Calculated properties

Task: estimate the DFT-PBEsol result for a Fe atom occupying a Mn lattice site (next to 4 Co and 4 Mn) in inverse Heusler GaCoMn2 (1/16 substitution) (remark: doubtful).
Answer: lattice constant a 5.660 Å, average of the 8 shortest interatomic distances from the doping site 2.434 Å and change in cell volume per atom -0.199 %

Task: estimate the DFT (r2SCAN) result for an I atom occupying a Se lattice site in orthorhombic Zn3Se2Te (space group Imm2, No. 44) (1/10 substitution).
Answer: lattice constant a 4.194 Å, length of lattice vector b 12.43 Å, c lattice constant 5.869 Å, average of the 4 shortest interatomic distances from the doping site 2.847 Å and change in cell volume per atom 3.719 %

Task: estimate the DFT (r2SCAN) result for orthorhombic CdHgS2 (cadmium mercury sulfide) (space group Pna2_1, No. 33).
Answer: lattice constant a 7.239 Å, length of lattice vector b 8.348 Å and c lattice constant 6.809 Å

Task: estimate the DFT (r2SCAN) result for a Se atom occupying a Te lattice site (site 3 of 6) in trigonal MgHg2Te3 (magnesium mercury telluride) (space group P3m1, No. 156) (1/18 substitution).
Answer: lattice constant a 4.615 Å, c lattice constant 22.46 Å, average of the 4 shortest interatomic distances from the doping site 2.694 Å and change in cell volume per atom -1.063 %

Q: What does DFT (r2SCAN) give for orthorhombic Sc-Ni-Cu compound Sc2Ni5Cu5 (space group Pmmm, No. 47)?
A: The lattice constant a is 3.941 Å, the length of lattice vector b is 4.796 Å and the c lattice constant is 8.255 Å.

Q: What does DFT (r2SCAN) give for trigonal GeSi5C2 (space group P3m1, No. 156)?
A: The lattice constant a is 3.428 Å and the c lattice constant is 11.83 Å.

Task: estimate the hybrid DFT (HSE06) result for a Br atom occupying a Cl lattice site (site 1 of 2) in triclinic GaCuCl2I2 (space group P1, No. 1) (1/12 substitution).
Answer: lattice constant a 6.357 Å, length of lattice vector b 6.412 Å, c lattice constant 6.619 Å, average of the 2 shortest interatomic distances from the doping site 2.436 Å and change in cell volume per atom 0.402 %

Q: What does DFT (r2SCAN) give for Sc4OsCl4 (space group C2/c)?
A: The lattice constant a is 11.41 Å, the length of lattice vector b is 11.27 Å, the c lattice constant is 6.149 Å, the mass density is 4.299 g/cc, the avg. NN distance rNN is 2.686 Å and the conventional-cell β is 90.75 deg.

Task: estimate the DFT (r2SCAN) result for monoclinic Cd3S2Se (space group C2/c, No. 15).
Answer: lattice constant a 6.785 Å, length of lattice vector b 11.75 Å, c lattice constant 6.779 Å, mass density 6.258 g/cc, avg. NN distance rNN 2.720 Å and conventional-cell β 109.4 deg

Q: What does DFT (r2SCAN) give for monoclinic Y-Cu-Al compound Y3Cu9Al2 (space group C2/m, No. 12)?
A: The lattice constant a is 13.25 Å, the length of lattice vector b is 8.531 Å and the c lattice constant is 4.159 Å.

Q: What does hybrid DFT (HSE06) give for triclinic FrSbO3 (space group P-1, No. 2)?
A: The lattice constant a is 5.384 Å and the c lattice constant is 28.80 Å.

Q: What does r²SCAN+D3(BJ) give for trigonal MoW3S2Se6 (space group P3m1, No. 156)?
A: The lattice constant a is 3.266 Å and the c lattice constant is 25.77 Å.